Calculated properties

Task: estimate the AFQMC on cohesion (with the RPA's size correction) result for Y2Zr2O7 (space group P1).
Answer: auxiliary-field QMC cohesive energy E_coh 7.47 eV/atom and relative correlation contribution to the cohesive energy 30 %

Task: estimate the r2SCAN meta-GGA result for ScRh2 (space group Fd-3m).
Answer: theoretical E_g 0.00 eV
In experiments on it, the band gap is 0 eV (Laves, a metal, no gap).

Q: What does r2SCAN meta-GGA give for ZrTcO4 (space group I-4m2)?
A: The crystal density is 5.25 g/cm3, the E_hull (compound itself excluded from the hull) is 124 meV/atom and the cohesive energy of the solid is 6.47 eV/atom.

Q: What does r2SCAN+rVV10 give for the (101) surface plane of Tc2BiKO6 (space group Pmn21) (remark: may be polar)?
A: The surface formation energy is 1.54 J/m^2.